DFT results

BiGaO3 in Cm
functional: HSE06
calculated smallest direct gap: 4.218 eV